First-principles data

compound & space group & method & largest lasting magnetic moment of any d shell in the paramagnetic regime [Bohr magnetons] & maximum short-time (τ = 0) d-shell moment [Bohr magnetons] & m*/m_band \\
\hline
VCo & Pm3̄m, no. 221 & PBEsol+DMFT & 0.746 & 1.961 & 2.068 \\